First-principles data

r2SCAN meta-GGA predicts that an O atom (bonded to 2 In and 3 Zn; to 2 In and 2 Zn without the defect; 3.61 Å from the defect) at an O vacancy holding two H (charge 0; as two H on metals; the missing O was bonded to 1 In and 3 Zn; nearest metals Zn at 1.9 Å, Zn at 2.0 Å, In at 2.1 Å, Zn at 2.7 Å and Zn at 2.9 Å) in amorphous In-Zn oxide (In:Zn = 1:2) (remark: such values missed their lab check; a learned potential made the glass) has a quadrupole coupling C_Q of ¹⁷O of -2.12 MHz and a field-gradient asymmetry η of 0.52. LAK on r2SCAN geometries predicts that an O atom (bonded to 1 In, 1 Ga and 1 Zn; 2.81 Å from the defect) at interstitial H (charge +1; as a hydroxyl; nearest metals Zn at 2.2 Å, Zn at 2.4 Å, In at 2.6 Å, Zn at 2.6 Å and Ga at 2.9 Å) in amorphous InGaZnO_x (In/Ga/Zn molar ratio 1/3/2) (remark: such values missed their lab check; a learned potential made the glass) has a quadrupole coupling C_Q of ¹⁷O of 4.50 MHz. PBEsol with a finer k-mesh on r2SCAN+rVV10 geometries gives the Ti/o-Hf0.5Zr0.5O2/Ti stack in short circuit ((001)-oriented Pca2_1 film, (0001)-oriented metal) (8 cation layers, ordered alloy, hcp Ti strained to match the film, abrupt interfaces, single domain, polarization referenced to cubic fluorite) (remark: the same calculation in r2SCAN+rVV10 missed its lab check; includes any change in the interface's bonding) a change in the electron barrier on polarization switching (pointing away from the electrode minus toward it) of 0.47 eV. HSE06 hybrid DFT gives interstitial H near the interface of amorphous La2O3 on amorphous HfO2 (1.2 Å into the amorphous La2O3 from interface 1, bonded to 1 O at charge +1, bonded to 3 La at charge -1) (remark: one site in one model; a metastable level; includes a wider rearrangement of the stack; the H stays a proton, with its electrons on the stack's own atoms; not converged with the cell's size; this method missed its lab check; includes rebonding) a vertical level above valence band of amorphous La2O3 (charge 0 to -1) of 4.85 eV, a relaxation energy after the vertical transition (charge 0 to -1) of 2.92 eV, a vertical level above valence band of amorphous La2O3 (charge -1 to 0) of -0.18 eV, a relaxation energy after the vertical transition (charge -1 to 0) of 2.10 eV and a mass-weighted displacement ΔQ between the charge states (0/-1) of 24.8 amu^½ Å. transition-state theory on rev-vdW-DF2//r2SCAN+rVV10 gives the reaction O-V(NMe2)3* → O-V(NMe2)(NMeCH2)* + HNMe2 (hydrogen transfer between ligands; following O-H* + V(NMe2)4 → O-V(NMe2)3* + HNMe2; the grafted V is bonded to one O of the surface) on alpha-cristobalite SiO2 (101) surface, single silanol coverage 4.9 /nm² (slab model with a 1.63 nm² lateral cell) (remark: not checked against measurements; the reference surface isn't in its lowest form) a log10 of the rate constant of crossing the barrier in s⁻¹ (from the start of the path, 100 °C) of -7.6, a log10 of the rate constant of crossing the barrier in s⁻¹ (from the start of the path, 200 °C) of -3.3, a log10 of the rate constant of crossing the barrier in s⁻¹ (from the start of the path, 300 °C) of -0.5 and a log10 of the rate constant of crossing the barrier in s⁻¹ (from the start of the path, 400 °C) of 1.4. LC-ωPBE-D3(BJ)/SMD//B3LYP-D4 gives the aqueous cleavage of the In-N bond of InCl2(H2O)-NHIn(OH)2(H2O) (a cluster model of InN) by HCl (3 further explicit waters, etchant at 1 mol/L, its parts already together, a path on which the metal first binds the new group) (remark: this method missed its lab check; includes the metal's uptake of water; the metal may hold too few waters; forms with a further bridge, which can be much lower, were left out) a Gibbs energy of the reactant complex relative to the separated reactants (25 °C) of -62.4 kJ/mol, a Gibbs energy of the first transition state relative to the separated reactants (In-Cl forms, 25 °C) of -43.9 kJ/mol, a Gibbs energy of the intermediate relative to the separated reactants (with the bond whole and a new group other than water on the metal, 25 °C) of -68.9 kJ/mol, a Gibbs energy of the second transition state relative to the separated reactants (In-N breaks and 2 H transfers, 25 °C) of -1.6 kJ/mol and a Gibbs energy of the product complex relative to the separated reactants (25 °C) of -85.8 kJ/mol. r2SCAN meta-GGA predicts that an O atom (of a hydroxyl; neighbours Ga at 2.10 Å (which has 6 O), In at 2.13 Å (6 O), In at 2.33 Å (5 O); H at 0.980 Å; 0.98 Å from the defect) at interstitial H (charge +1; as a hydroxyl; nearest metals Ga at 2.3 Å, In at 2.4 Å, Ga at 2.5 Å, In at 2.7 Å and Ga at 2.8 Å) in amorphous In-Ga oxide (In:Ga = 1:5) (remark: such values missed their lab check; a learned potential made the glass) has a quadrupole coupling C_Q of ¹⁷O of 5.17 MHz and a field-gradient asymmetry η of 0.72. HSE06 hybrid DFT predicts that the (C_O–F_O) defect complex in sapphire (aluminum oxide) (charge +1, spin 1, about C1 symmetry, nucleus: Al with 5 O at 1.82 to 2.09 Å and 1 C at 2.10 Å, 2.1 Å from the atom with the most spin) (remark: the ground state is unsure; the sign means little, as η is near 1) has a quadrupole coupling eQVzz/h of ²⁷Al of -4.84 MHz and a field-gradient asymmetry η of 0.94. HSE06 on r2SCAN geometries gives a Zn atom (bonded to 5 O; 3.84 Å from the defect) at interstitial H (charge -1; as H on metal; nearest metals Zn at 1.7 Å, In at 2.0 Å, Zn at 2.8 Å, In at 3.3 Å and Zn at 3.4 Å) in amorphous InGaZnO_x (In/Ga/Zn molar ratio 1/1/4) (remark: such values missed their lab check; a learned potential made the glass; usually not the lowest form at this charge) a quadrupole coupling C_Q of ⁶⁷Zn of -19.2 MHz. HSE06 on r2SCAN geometries gives an O atom (bonded to 3 In and 1 Ga; 2.79 Å from the defect) at an O vacancy with one H 2.6 Å away (charge -1; as H on metal; the missing O was bonded to 3 In; the metals nearest to the vacant site are In at 1.9 Å, In at 2.2 Å, In at 2.3 Å, In at 2.9 Å and Zn at 3.2 Å) in amorphous InGaZnO_x (In/Ga/Zn molar ratio 10/1/1) (remark: such values missed their lab check; a learned potential made the glass; it may ionize in a larger cell; metals trap two of the electrons, and in HSE06 such forms are almost never as stable as charge +1) a quadrupole coupling C_Q of ¹⁷O of 2.56 MHz. RPBE//rev-vdW-DF2 gives the reaction CH3CH2I* → CH3CHI* + H* on Mo(110) precovered with 2.3 acac per nm² (1.75 nm² cell, acac: acetylacetonate) (remark: the layer has a lower arrangement that the search missed; the reactant is unbound in this method, so this means little) an activation barrier from the adsorbed reactant of 1.39 eV. r2SCAN on HSE06 geometries predicts that the (S_N–Vac_Al) defect complex in aluminum nitride (AlN) (charge +1, spin 3/2, about Cs symmetry, nucleus: Al with 4 N at 1.88 to 1.90 Å, 1.9 Å from the atom with the most spin, mean of 2 alike) (remark: the ground state is unsure; the isotropic part lacks core polarization) has an isotropic ²⁷Al hyperfine coupling a of -8.71 MHz and an axial ²⁷Al hyperfine coupling b (A∥ = a + 2b) of 0.33 MHz. HSE06 on r2SCAN geometries gives an O atom (bonded to 4 In; 2.67 Å from the defect) at an O vacancy (charge 0; the missing O was bonded to 3 In; nearest metals In at 2.3 Å, In at 2.3 Å, In at 2.4 Å, In at 2.8 Å and In at 3.2 Å) in amorphous InZnO_x (In/Zn = 5/1) (remark: such values missed their lab check; a learned potential made the glass) a quadrupole coupling C_Q of ¹⁷O of 3.74 MHz. ωB97M-V//ωB97X-D3(BJ) gives the gas-phase ligand exchange Cu(dmap)2 + AlCl3 → Cu(dmap)Cl + Al(dmap)Cl2 (dmap: 1-dimethylamino-2-propoxide) (remark: not checked against measurements) an activation enthalpy at 298 K (from separated reactants, doublet path) of -119.0 kJ/mol. RPBE//rev-vdW-DF2 gives the reaction SiH3CH3* → SiH2CH3* + H* on Si-terminated PtSi(011) (axes b < a < c) precovered with 7.6 F per nm² (1.58 nm² cell) (remark: the layer has a lower arrangement that the search missed; the saddle has no imaginary mode on a rigid slab; the surface itself rearranges; counts from the reactant's rearranged layer; the top may be too high, as its layer is in a higher form than the reactant's; may include a further rebuilding of the surface; any barrier to entering the layer is left out) an energy of the transition state relative to the gas-phase reactant of 1.02 eV. GGA-PBEsol predicts that the band of the Ga-O stretch of OH bonded to Ga (the higher in wavenumber of 2 such; one mode per cell) at the reacting site before the step O-H* + Si(OEt)4 → O-Si(OEt)3* + EtOH on amorphous InGaZnO4 with 6.9 OH per nm² (1.2 nm² cell) (remark: not checked against measurements; one small patch, and a learned potential made the glass) has an infrared intensity (per cell, field normal to the surface) of 23 km/mol. r2SCAN+rVV10 predicts that a top Ca atom (originally bonded to 7 F) carrying 1 HCOO (the surface has 1 F fewer) on (111) CaF2 surface (periodic surface cell, 1.52 nm² in area) has a Bader charge of the Ca atom of 1.68 e, a total Bader charge of the ligands of -0.85 e, an outward displacement of the Ca atom of 0.06 Å, a length of the Ca atom's shortest bond to the surface of 2.29 Å and a number of the Ca atom's remaining bonds to the surface of 6. transition-state theory on rev-vdW-DF2 gives an adsorbed S monomer on clean W2N(001) in the tetragonal β-Mo2N-type phase (remark: the same calculation in r2SCAN+rVV10 missed its lab check on barriers; the surface is metastable, as it has a lower form) a rate per path of hopping in the easiest direction (25 °C) of 3.4e-10 s⁻¹, a rate per path of hopping in the easiest direction (100 °C) of 9e-06 s⁻¹, a rate per path of hopping in the easiest direction (250 °C) of 0.97 s⁻¹ and a rate per path of hopping in the easiest direction (400 °C) of 590 s⁻¹. r2SCAN meta-GGA gives a Zn atom (bonded to 4 O; 3.63 Å from the defect) at an O vacancy (charge 0; the missing O was bonded to 1 Ga and 2 Zn; nearest metals Ga at 1.5 Å, Zn at 1.5 Å, Zn at 1.9 Å, Ga at 3.0 Å and Zn at 3.3 Å) in amorphous GaZnO_x (Ga/Zn = 1/2) (remark: not checked against measurements; a learned potential made the glass; with the core hole its sign may differ) an initial-state Zn 1s binding-energy shift (relative to its element's mean in the defect-free film) of -0.29 eV and an initial-state Zn 1s binding-energy shift (relative to the same atom without the defect) of 0.01 eV. HSE06 hybrid DFT gives a Ge vacancy near the SiO2/Ge(001) interface (7.7 Å deep on the Ge side of interface 1, 4 Ge bonds at the site) (remark: one site in one model; not converged with the cell's size; this method missed its lab check) an effective correlation energy U (charge 0) of 0.29 eV, an effective correlation energy U (charge -1) of 0.17 eV, an effective correlation energy U (charge -2) of 0.52 eV and an effective correlation energy U (charge -3) of 0.29 eV. PBEsol on HSE06 geometries gives the (Al_Ge–Hf_Ge) defect complex in alpha-quartz germania in #152 (charge 0, spin 1/2, about C1 symmetry, nucleus: O with 1 Al at 1.81 Å and 1 Hf at 2.03 Å, with the most spin) (remark: HSE06, which gave the structure, may spread the hole too far) an isotropic ¹⁷O hyperfine coupling a of -20.2 MHz, an axial ¹⁷O hyperfine coupling b (A∥ = a + 2b) of -76.7 MHz, a quadrupole coupling eQVzz/h of ¹⁷O of -8.58 MHz and a net spin on the atom (in its Voronoi cell) of 0.526 electrons. HSE06 hybrid DFT predicts that the (Lu_Hf–Vac_O) defect complex in baddeleyite-type hafnia (charge 0, spin 1/2, on the O site with 3 Hf at a mean 2.08 Å, about C1 symmetry, nucleus: Hf with 7 O at 2.04 to 2.25 Å, 3.38 Å from the atom with the most spin) (remark: hardly checked against measurements for such a metal; the orbital term is left out, and may be large; the isotropic part lacks core polarization) has an isotropic ¹⁷⁷Hf hyperfine coupling a of 16.4 MHz and an axial ¹⁷⁷Hf hyperfine coupling b (A∥ = a + 2b) of 0.44 MHz. rev-vdW-DF2//r2SCAN+rVV10 gives initially bare anatase TiO2(001) after replacing 7.0 O per nm² with S (periodic surface cell, 1.28 nm² in area) (remark: the starting surface has a lower form) a shift of the vacuum level from the unmodified surface (against the potential deep in the slab) of 1.20 eV. DD-PBE0 on HSE06 geometries gives the (Al_Si–Ge_Si) defect complex in 4H-silicon carbide in #186 (4H polytype, charge 0, spin 1/2, on the hexagonal site of Si and the hexagonal site of Si, about C1 symmetry, nucleus: C with 3 Si at 1.88 Å and 1 Ge at 1.98 Å, 6.3 Å from the atom with the most spin) (remark: probably depends on the cell's size) an isotropic ¹³C hyperfine coupling a of 5.18 MHz, an axial ¹³C hyperfine coupling b (A∥ = a + 2b) of 8.08 MHz and a net spin on the atom (in its Voronoi cell) of 0.073 electrons.